Calculated properties

alpha-aluminum(III) oxide (R-3c, No. 167), nearest-neighbor Hf<sub>Al</sub>–Ge<sub>Al</sub> pair, charge -1, spin 1/2, about C3 symmetry, nucleus: O with 3 Al at 1.81 to 1.91 Å and 1 Ge at 2.01 Å, 2.01 Å from the atom with the most spin, mean of 3 alike by r2SCAN on HSE06 geometries (remark: in a test radical the isotropic part was over 25% off the all-electron value) => isotropic ¹⁷O hyperfine coupling a -48.2 MHz, axial ¹⁷O hyperfine coupling b (A∥ = a + 2b) -10.5 MHz